TPSS run on orthorhombic hafnium monosilicide (Cmmm) finished: density of states within about 0.2 eV of the Fermi energy = 0.417 states/eV per atom, average Fermi velocity = 5.218 10⁵ m/s